Compound & Symmetry & System & Functional & Remark & CBM depth below vacuum [eV] \\
\hline
CuPt-ordered InGaSb$_{2}$(11$\bar{2}$0) surface & - & film 4.5 angstroms in thickness & HSEsol & - & 3.72 \\
ZnF2 & - & (001) film, about 8 Å thick, with Hg for the outermost Zn & HSE06@PBE & - & 4.04 \\
WSSe & R3m & sheet, 1 layer & vdW-DF-cx & doubtful & 3.39 \\
PbS & - & film, in (110) orientation,, ~8 Å thick, outermost Pb replaced by Sn & rev-vdW-DF2 & - & 4.03 \\
monoclinic Bi$_{4}$Sb$_{2}$STe$_{8}$ & C2/m & two-dimensional structure, number of layers: 1 & r²SCAN+rVV10 & - & 4.41 \\
alpha-quartz GeO$_{2}$(0001) surface & P3$_{1}$21 & film 11.2 angstroms in thickness & LDA & - & 5.46 \\
InGaPAs & - & (11-20) film, about 8 Å thick (on the ordered crystal's own axes), with Sb for the outermost As & PBE & - & 3.70 \\
monoclinic Mg$_{4}$ZnO$_{5}$(100) surface & C2/m & film 17.2 angstroms in thickness & r2SCAN & - & 3.83 \\
MgCdZn2S4 & P3m1 & (11-20) surface, 9.8 Å film & r2SCAN & - & 3.42 \\
tetragonal Ag$_{3}$Br$_{2}$I(110) surface & I4/mmm & film 8.7 angstroms in thickness & PBEsol & - & 4.40 \\
trigonal Ga$_{3}$As$_{2}$Sb(11$\bar{2}$0) surface & P3m1 & film 8.4 angstroms in thickness & AM05 & - & 3.72 \\
GeSiO4 & Pmn21 & (100) surface, 8.4 Å film & HSE06@PBE & - & 5.30 \\
cubic KF(001) surface & Fm$\bar{3}$m & film 10.8 angstroms in thickness & PBE+D3(BJ) & - & 0.82 \\
trigonal Ge$_{3}$Si(11$\bar{2}$0) surface & P3m1 & d$_{slab}$ = 12.0 Å, hydrogen termination & optB86b-vdW & - & 3.72 \\
SnSiGe2 & P3m1 & (11-20) surface, 8.2 Å film, hydrogen-capped & PBEsol & - & 3.50 \\
tetragonal GeSi$_{5}$(100) surface & I$\bar{4}$m2 & d$_{slab}$ = 5.8 Å, hydrogen termination & PBEsol & - & 3.41 \\
trigonal GaAlN$_{2}$(11$\bar{2}$0) surface & P3m1 & film 4.7 angstroms in thickness & PBE0@PBE & - & 3.12 \\
tetragonal Sr$_{2}$ZrTiO$_{6}$(100) surface & I4/m & film 8.4 angstroms in thickness & PBEsol & - & 3.13 \\
monoclinic ZrGeO$_{4}$(100) surface & C2/m & film 11.2 angstroms in thickness & r2SCAN & - & 2.89 \\
CdHgZnTe3 & Imm2 & (010) surface, 4.6 Å film & HSE06@PBE & - & 3.40 \\
rhombohedral MgZn$_{3}$O$_{4}$(11$\bar{2}$0) surface & R$\bar{3}$m & film 7.6 angstroms in thickness & r2SCAN & - & 4.41 \\
rhombohedral BiSbSe$_{3}$ & R3m & two-dimensional structure, N = 3 layers & PBE+D3(BJ) & doubtful & 4.98 \\
TiBrCl & P4/nmm & (100) surface, 9.2 Å film & PBE & doubtful: the cells may differ in a second way, such as a distortion that only some of them made, so their differences needn't come from the stated change & 3.36 \\
rhombohedral GaAl$_{4}$PAs$_{4}$(11$\bar{2}$0) surface & R3m & film 8.0 angstroms in thickness & PBEsol+D3(BJ)-ATM & - & 4.36 \\